Calculated properties

cubic ZnSe, Cl–vacancy complex (Cl_Se–V_Zn), charge -1, atom: Se with 3 Zn at 2.38 to 2.40 Å, 2.3 Å from the defect by r2SCAN ΔSCF (remark: such values missed their lab check, which had only other elements) => Se 3d core-level shift (CLS) referenced to the ideal bulk crystal -1.04 eV, Se 3d initial-state CLS vs. defect-free bulk -1.07 eV, final-state contribution to the Se 3d core-level shift relative to the perfect crystal 0.03 eV
2H-MoS2, Se–H complex (Se_S–H_i), 2H polytype, at the measured lattice, charge -1, atom: Se with 3 Mo at 2.52 to 2.53 Å and 7 S at 3.18 to 3.24 Å, part of the defect by HSE06 ΔSCF on r2SCAN geometries (remark: such values missed their lab check, which had only other elements) => Se 3d core-level shift with respect to Se_S in the 0 charge state -0.12 eV